First-principles data

Calculations on the gas-phase dissociation P(OEt)2 → P(OEt) + OEt with r2SCAN-D4//ωB97X-D3(BJ) (remark: not checked against measurements; a structure keeps a stray imaginary mode) yield a bond dissociation energy at 0 K of 3.36 eV.
Calculations on vapor-phase Co(CO)(NO)(OH2) splitting into neutral Co(CO)(NO) and H2O fragments with ωB97M-V//ωB97X-D3(BJ) (remark: not checked against measurements; spin-contaminated) yield a bond dissociation energy at 0 K of 0.75 eV.
With CCSD(T)//ωB97X-D3(BJ), we obtain for the gas-phase dissociation Cu(vtms) → Cu + SiMe3(vinyl) (vtms: vinyltrimethylsilane) (remark: not checked against measurements) a bond dissociation energy at 0 K of 0.54 eV.
With PBE0-D3(BJ)//ωB97X-D3(BJ), we obtain for the gas-phase dissociation CF3CHFCHF2 → CHF2CHCF3 + F (parent molecule: 1,1,1,2,3,3-hexafluoropropane) (remark: not checked against measurements) a bond dissociation energy at 0 K of 4.52 eV.
Calculations on the splitting of a free SeO2Br molecule into neutral SeO2 and Br fragments with r2SCAN-D4//ωB97X-D3(BJ) (remark: not checked against measurements) yield a bond dissociation energy at 0 K of 0.55 eV.
Calculations on the splitting of a free ZnClBr molecule into neutral ZnCl and Br fragments with CCSD(T)//ωB97X-D3(BJ) (remark: not checked against measurements) yield a bond dissociation energy at 0 K of 3.94 eV.
Calculations on the splitting of a free GeH(OH)3 molecule into neutral Ge(OH)3 and H fragments with PBE0-D3(BJ)//ωB97X-D3(BJ) (remark: not checked against measurements) yield a bond dissociation energy at 0 K of 3.36 eV.
Calculations on vapor-phase MnBr(CO)5 splitting into neutral MnBr(CO)4 and CO fragments with B2GP-PLYP-D3(BJ)//ωB97X-D3(BJ) (remark: not checked against measurements) yield a bond dissociation energy at 0 K of 1.40 eV.
With B2GP-PLYP-D3(BJ)//ωB97X-D3(BJ), we obtain for the gas-phase dissociation TeH(NCO) → Te(NCO) + H (remark: not checked against measurements) a bond dissociation energy at 0 K of 2.48 eV.
With PBE0-D3(BJ)//ωB97X-D3(BJ), we obtain for the gas-phase dissociation HfCp(OH)3 → Hf(OH)3 + Cp (remark: not checked against measurements) a bond dissociation energy at 0 K of 4.03 eV.
Calculations on vapor-phase AsH(CF3) splitting into neutral AsH and CF3 fragments with ωB97M-V//ωB97X-D3(BJ) (remark: not checked against measurements) yield a bond dissociation energy at 0 K of 2.58 eV.
With PBE0-D3(BJ)//ωB97X-D3(BJ), we obtain for the gas-phase dissociation Sc(SiMe3)Cl2 → ScCl2 + SiMe3 (remark: not checked against measurements) a bond dissociation energy at 0 K of 2.30 eV.
With r2SCAN-D4//ωB97X-D3(BJ), we obtain for the splitting of a free WCl2Br2 molecule into neutral WCl2Br and Br fragments (remark: not checked against measurements) a bond dissociation energy at 0 K of 3.45 eV.
With r2SCAN-D4//ωB97X-D3(BJ), we obtain for the splitting of a free AlH(CF3) molecule into neutral Al(CF3) and H fragments (remark: not checked against measurements) a bond dissociation energy at 0 K of 2.13 eV.
Calculations on the gas-phase dissociation iPr-amd → CH3CHNC(CH3)NCH(CH3)2 + CH3 (parent molecule: the neutral radical of the N,N'-diisopropylacetamidinato ligand) with PBE0-D3(BJ)//ωB97X-D3(BJ) (remark: not checked against measurements) yield a bond dissociation energy at 0 K of 1.18 eV.
Calculations on the gas-phase dissociation InMe(NCO) → In(NCO) + CH3 with r2SCAN-D4//ωB97X-D3(BJ) (remark: not checked against measurements) yield a bond dissociation energy at 0 K of 0.63 eV.